compound  system  theory  remark  result
an isolated pair of neutral Mg and Ar atoms  lowest electronic state found, the interaction energy over the bare nuclei's repulsion  scalar-relativistic r2SCAN  not checked against measurements  Coulomb screening factor for atoms 0.4 Å apart 0.136; Coulomb screening factor for atoms 0.45 Å apart 0.114; Coulomb screening factor for atoms 0.5 Å apart 0.0932; Coulomb screening factor for atoms 0.6 Å apart 0.0641; Coulomb screening factor for atoms 0.7 Å apart 0.0462; Coulomb screening factor for atoms 0.8 Å apart 0.0349
an isolated pair of neutral Ni and Cd atoms  lowest electronic state found, the interaction energy over the bare nuclei's repulsion  scalar-relativistic r2SCAN  not checked against measurements  Coulomb screening factor for atoms 1.3 Å apart 0.00258; Coulomb screening factor for atoms 1.4 Å apart 0.00176; Coulomb screening factor for atoms 1.5 Å apart 0.00118; Coulomb screening factor for atoms 1.6 Å apart 0.000787; Coulomb screening factor for atoms 1.8 Å apart 0.000326; Coulomb screening factor for atoms 2 Å apart 7.56e-05
isolated neutral Ne–Hf atom pair  lowest electronic state found, the interaction energy over the bare nuclei's repulsion  scalar-relativistic r2SCAN  not checked against measurements; lacks spin-orbit coupling, which matters here  Coulomb screening factor for atoms 1.4 Å apart 0.00176; Coulomb screening factor for atoms 1.5 Å apart 0.00122; Coulomb screening factor for atoms 1.6 Å apart 0.000856; Coulomb screening factor for atoms 1.8 Å apart 0.000421; Coulomb screening factor for atoms 2 Å apart 0.000221; Coulomb screening factor for atoms 2.2 Å apart 0.000133
an isolated pair of neutral Ne and Lu atoms  lowest electronic state found, the interaction energy over the bare nuclei's repulsion  scalar-relativistic r2SCAN  not checked against measurements  Coulomb screening factor for atoms 1.2 Å apart 0.00375; Coulomb screening factor for atoms 1.3 Å apart 0.00264; Coulomb screening factor for atoms 1.4 Å apart 0.00183; Coulomb screening factor for atoms 1.5 Å apart 0.00126; Coulomb screening factor for atoms 1.6 Å apart 0.000867; Coulomb screening factor for atoms 1.8 Å apart 0.000415
isolated neutral Fe–Te atom pair  lowest electronic state found, the interaction energy over the bare nuclei's repulsion  scalar-relativistic r2SCAN  not checked against measurements  Coulomb screening factor for atoms 1.3 Å apart 0.00281; Coulomb screening factor for atoms 1.4 Å apart 0.00193; Coulomb screening factor for atoms 1.5 Å apart 0.00127; Coulomb screening factor for atoms 1.6 Å apart 0.000773; Coulomb screening factor for atoms 1.8 Å apart 0.000147; Coulomb screening factor for atoms 2 Å apart -0.000169
isolated neutral Te–Hf atom pair  lowest electronic state found, the interaction energy over the bare nuclei's repulsion  scalar-relativistic r2SCAN  not checked against measurements  Coulomb screening factor for atoms 0.4 Å apart 0.0608; Coulomb screening factor for atoms 0.45 Å apart 0.0471; Coulomb screening factor for atoms 0.5 Å apart 0.0372; Coulomb screening factor for atoms 0.6 Å apart 0.0242; Coulomb screening factor for atoms 0.7 Å apart 0.0161; Coulomb screening factor for atoms 0.8 Å apart 0.0109
isolated neutral Si–Re atom pair  lowest electronic state found, the interaction energy over the bare nuclei's repulsion  scalar-relativistic r2SCAN  not checked against measurements; lacks spin-orbit coupling, which matters here  Coulomb screening factor for atoms 1.5 Å apart 0.00100; Coulomb screening factor for atoms 1.6 Å apart 0.000492; Coulomb screening factor for atoms 1.8 Å apart -0.000148; Coulomb screening factor for atoms 2 Å apart -0.000449
isolated neutral Ga–Ru atom pair  lowest electronic state found, the interaction energy over the bare nuclei's repulsion  scalar-relativistic r2SCAN  not checked against measurements  Coulomb screening factor for atoms 1.3 Å apart 0.00236; Coulomb screening factor for atoms 1.4 Å apart 0.00157; Coulomb screening factor for atoms 1.5 Å apart 0.000983; Coulomb screening factor for atoms 1.6 Å apart 0.000561; Coulomb screening factor for atoms 1.8 Å apart 6.51e-05; Coulomb screening factor for atoms 2 Å apart -0.000156
isolated neutral Rh–Cd atom pair  lowest electronic state found, the interaction energy over the bare nuclei's repulsion  scalar-relativistic r2SCAN  not checked against measurements  Coulomb screening factor for atoms 0.35 Å apart 0.0954; Coulomb screening factor for atoms 0.4 Å apart 0.0748; Coulomb screening factor for atoms 0.45 Å apart 0.0604; Coulomb screening factor for atoms 0.5 Å apart 0.0497; Coulomb screening factor for atoms 0.6 Å apart 0.0341; Coulomb screening factor for atoms 0.7 Å apart 0.0228
isolated neutral Kr–Ag atom pair  lowest electronic state found, the interaction energy over the bare nuclei's repulsion  scalar-relativistic r2SCAN  not checked against measurements  Coulomb screening factor for atoms 0.7 Å apart 0.0241; Coulomb screening factor for atoms 0.8 Å apart 0.0169; Coulomb screening factor for atoms 0.9 Å apart 0.0117; Coulomb screening factor for atoms 1 Å apart 0.00801; Coulomb screening factor for atoms 1.1 Å apart 0.00557; Coulomb screening factor for atoms 1.2 Å apart 0.00393
isolated neutral B–P atom pair  lowest electronic state found, the interaction energy over the bare nuclei's repulsion  scalar-relativistic r2SCAN  not checked against measurements  Coulomb screening factor for atoms 1.3 Å apart 0.00158; Coulomb screening factor for atoms 1.4 Å apart -0.00142; Coulomb screening factor for atoms 1.5 Å apart -0.00354
an isolated pair of neutral Ne and Al atoms  lowest electronic state found, the interaction energy over the bare nuclei's repulsion  scalar-relativistic r2SCAN  not checked against measurements  Coulomb screening factor for atoms 0.1 Å apart 0.523; Coulomb screening factor for atoms 0.15 Å apart 0.408; Coulomb screening factor for atoms 0.2 Å apart 0.327; Coulomb screening factor for atoms 0.25 Å apart 0.261; Coulomb screening factor for atoms 0.3 Å apart 0.208; Coulomb screening factor for atoms 0.35 Å apart 0.167
isolated neutral Ti–Pd atom pair  lowest electronic state found, the interaction energy over the bare nuclei's repulsion  scalar-relativistic r2SCAN  not checked against measurements; r2SCAN's free Ti atom has a configuration that isn't the lowest in CCSD(T)  Coulomb screening factor for atoms 1.5 Å apart 0.000678; Coulomb screening factor for atoms 1.6 Å apart 0.000280; Coulomb screening factor for atoms 1.8 Å apart -0.000158; Coulomb screening factor for atoms 2 Å apart -0.000353
isolated neutral La–Bi atom pair  lowest electronic state found, the interaction energy over the bare nuclei's repulsion  scalar-relativistic r2SCAN  not checked against measurements  Coulomb screening factor for atoms 0.9 Å apart 0.00812; Coulomb screening factor for atoms 1 Å apart 0.00580; Coulomb screening factor for atoms 1.1 Å apart 0.00419
an isolated pair of neutral Nb and Ir atoms  lowest electronic state found, the interaction energy over the bare nuclei's repulsion  scalar-relativistic r2SCAN  not checked against measurements; lacks spin-orbit coupling, which matters here  Coulomb screening factor for atoms 1.8 Å apart -0.000117; Coulomb screening factor for atoms 2 Å apart -0.000222
isolated neutral C–As atom pair  lowest electronic state found, the interaction energy over the bare nuclei's repulsion  scalar-relativistic r2SCAN  not checked against measurements  Coulomb screening factor for atoms 0.125 Å apart 0.414; Coulomb screening factor for atoms 0.15 Å apart 0.358; Coulomb screening factor for atoms 0.2 Å apart 0.271; Coulomb screening factor for atoms 0.25 Å apart 0.213; Coulomb screening factor for atoms 0.3 Å apart 0.174; Coulomb screening factor for atoms 0.35 Å apart 0.142
isolated neutral Be–S atom pair  lowest electronic state found, the interaction energy over the bare nuclei's repulsion  scalar-relativistic r2SCAN  not checked against measurements  Coulomb screening factor for atoms 0.7 Å apart 0.0561; Coulomb screening factor for atoms 0.8 Å apart 0.0426; Coulomb screening factor for atoms 0.9 Å apart 0.0322; Coulomb screening factor for atoms 1 Å apart 0.0229; Coulomb screening factor for atoms 1.1 Å apart 0.0145; Coulomb screening factor for atoms 1.2 Å apart 0.00758
isolated neutral Xe–Pb atom pair  lowest electronic state found, the interaction energy over the bare nuclei's repulsion  scalar-relativistic r2SCAN  not checked against measurements; lacks spin-orbit coupling, which matters here  Coulomb screening factor for atoms 3.25 Å apart -6.22e-06
isolated neutral Tc–Pd atom pair  lowest electronic state found, the interaction energy over the bare nuclei's repulsion  scalar-relativistic r2SCAN  not checked against measurements; r2SCAN's free Tc atom has a configuration that isn't the lowest in CCSD(T)  Coulomb screening factor for atoms 1 Å apart 0.00682; Coulomb screening factor for atoms 1.1 Å apart 0.00458; Coulomb screening factor for atoms 1.2 Å apart 0.00307; Coulomb screening factor for atoms 1.3 Å apart 0.00203; Coulomb screening factor for atoms 1.4 Å apart 0.00133; Coulomb screening factor for atoms 1.5 Å apart 0.000871
isolated neutral Fe–W atom pair  lowest electronic state found, the interaction energy over the bare nuclei's repulsion  scalar-relativistic r2SCAN  not checked against measurements; lacks spin-orbit coupling, which matters here  Coulomb screening factor for atoms 1.6 Å apart 8.61e-05; Coulomb screening factor for atoms 1.8 Å apart -7.3e-05; Coulomb screening factor for atoms 2 Å apart -0.000131
an isolated pair of neutral O and Zr atoms  lowest electronic state found, the interaction energy over the bare nuclei's repulsion  scalar-relativistic r2SCAN  not checked against measurements; r2SCAN's free Zr atom has a configuration that isn't the lowest in CCSD(T)  Coulomb screening factor for atoms 0.8 Å apart 0.0212; Coulomb screening factor for atoms 0.9 Å apart 0.0132; Coulomb screening factor for atoms 1 Å apart 0.00783; Coulomb screening factor for atoms 1.1 Å apart 0.00427; Coulomb screening factor for atoms 1.2 Å apart 0.00180; Coulomb screening factor for atoms 1.3 Å apart 4.82e-05
isolated neutral Si–Lu atom pair  lowest electronic state found, the interaction energy over the bare nuclei's repulsion  scalar-relativistic r2SCAN  not checked against measurements  Coulomb screening factor for atoms 0.25 Å apart 0.164; Coulomb screening factor for atoms 0.3 Å apart 0.124; Coulomb screening factor for atoms 0.35 Å apart 0.0966; Coulomb screening factor for atoms 0.4 Å apart 0.0766; Coulomb screening factor for atoms 0.45 Å apart 0.0615; Coulomb screening factor for atoms 0.5 Å apart 0.0495
an isolated pair of neutral N and Ni atoms  lowest electronic state found, the interaction energy over the bare nuclei's repulsion  scalar-relativistic r2SCAN  not checked against measurements  Coulomb screening factor for atoms 0.125 Å apart 0.421; Coulomb screening factor for atoms 0.15 Å apart 0.365; Coulomb screening factor for atoms 0.2 Å apart 0.276; Coulomb screening factor for atoms 0.25 Å apart 0.213; Coulomb screening factor for atoms 0.3 Å apart 0.169; Coulomb screening factor for atoms 0.35 Å apart 0.137
an isolated pair of neutral Cu and W atoms  lowest electronic state found, the interaction energy over the bare nuclei's repulsion  scalar-relativistic r2SCAN  not checked against measurements; lacks spin-orbit coupling, which matters here  Coulomb screening factor for atoms 1.6 Å apart 0.000362; Coulomb screening factor for atoms 1.8 Å apart 8.08e-05; Coulomb screening factor for atoms 2 Å apart -6.15e-05; Coulomb screening factor for atoms 2.2 Å apart -0.000129